PBEsol predicts that MgPb2SnSeS3 in Pm has a formation enthalpy of -0.71 eV/atom.
PBEsol predicts that W2V2CN3 in Cmmm, No. 65 has a mean density of states in a window of roughly ±0.2 eV centred on E_F of 0.694 states/eV per atom, a shear modulus (VRH average) of 121.6 GPa, a Hill-averaged Young's modulus of 327.4 GPa, a ν_VRH of 0.346, a polycrystalline P-wave velocity of 6.682 km s⁻¹ and a v_t (polycrystal) of 3.243 km s⁻¹.
MACE-MPA-0 (machine-learned potential) predicts that Mn2OsSi in Pmmm, No. 47 ((100) biaxial strain, ε = +2.4%) has a lowest zone-center optical phonon frequency (negative if imaginary) of 44.16 cm^-1.
MACE-MPA-0+D3(BJ) (machine-learned potential) gives K2Na2TiTe4 in C222 (-2% biaxial strain in the (100) plane) a strain energy E_s of 2.471 meV per atom and a mean in-plane normal stress in the tension-positive convention of -0.557 GPa.
PBEsol predicts that Ni5Cu in P4/mmm (remark: without LO-TO splitting) has a highest phonon wavenumber at q = 0 (without LO–TO splitting) of 302 cm^-1.
HSE12 predicts that SrMgPtGe2 in I-4m2, No. 119 has a mean density of states in a window of roughly ±0.2 eV centred on E_F of 0.235 states/eV per atom, a shear modulus (VRH average) of 50.22 GPa, a Hill-averaged Young's modulus of 124.7 GPa, an elastic tensor component C11 of 137.7 GPa, an elastic tensor component C12 of 39.44 GPa and an elastic tensor component C13 of 52.87 GPa.
rSCAN gives NbSn in P213, No. 198 a V/N of 20.1 Å3/atom.
DD-r2SCANH predicts that BAl4As4Sb in Imm2, No. 44 has a computed E_g^dir of 1.171 eV.
HSE06 predicts that GaAl2Sb3 in Imm2, No. 44 has a V/N of 29.2 Å3/atom.
HSE06 predicts that CsCl-type CoHf (remark: not the ground state) has a net magnetization of 0.49 Bohr magnetons per atom.
r2SCAN gives Ga3AlAs4 in Pmm2, No. 25 a cell parameter a of 4.011 Å, a lattice parameter b of 8.025 Å, a lattice constant c of 5.663 Å, a density of 4.881 g/cm3 and a nearest-neighbor distance averaged over all atoms of 2.453 Å.
LDA predicts that nickel disilicide in Pnnm, No. 58 (remark: doubtful: it includes the strain energy of another functional's geometry) has a formation enthalpy of -0.31 eV/atom. In experiments on NiSi2 (Fm-3m), the formation enthalpy is -20.85 kcal/mol (298 K).